Simulation summary

ωB97X-D3(BJ) run on gaseous CoCp(py)⁻, doublet, anion of: (cyclopentadienyl)(pyridine)cobalt finished: zero-point energy = 4.620 eV
ωB97X-D3(BJ) run on gaseous TeMe(OSiMe3), name: methyl(trimethylsiloxo)tellurium finished: zero-point energy = 4.159 eV
ωB97X-D3(BJ) run on gaseous NiH(iPr-amd)⁺, quartet, cation of: (N,N'-diisopropylacetamidinato)hydridonickel (remark: a ground state's spin is unsure) finished: zero-point energy = 6.828 eV
ωB97X-D3(BJ) run on gaseous SeMe(NEt2), name: (diethylamido)(methyl)selenium finished: zero-point energy = 4.832 eV
ωB97X-D3(BJ) run on gaseous Se(NH2)(NHtBu), name: amido(tert-butylamido)selenium finished: zero-point energy = 4.521 eV
ωB97X-D3(BJ) run on gaseous SbMe2(NEt2), name: (diethylamido)dimethylantimony finished: zero-point energy = 5.783 eV
ωB97X-D3(BJ) run on gaseous PtCl2(tmeda)⁻, doublet, in loosely held pieces, anion of: dichloro(tetramethylethylenediamine)platinum finished: zero-point energy = 6.165 eV
ωB97X-D3(BJ) run on gaseous Cr(C2Me2)(CO)4⁺, doublet, cation of: (2-butyne)tetracarbonylchromium finished: zero-point energy = 3.293 eV
ωB97X-D3(BJ) run on gaseous La(NH2)(OiPr)2⁻, doublet, anion of: amidodiisopropoxolanthanum finished: zero-point energy = 5.905 eV